First-principles data

tetragonal F$_{5}$Fr$_{2}$Hg (space group P4/mmm, #123); r2SCAN meta-GGA; V/N 24.7 Å3/atom
trigonal KSbSeTe (space group P3m1, #156); r²SCAN+rVV10; V/N 32.1 Å3/atom
Li2PaBr6 (space group P-31c); r²SCAN+rVV10; V/N 28.7 Å3/atom
trigonal NS$_{2}$Y$_{3}$ (space group P$\bar{3}$m1, #164); r2SCAN meta-GGA; V/N 18.8 Å3/atom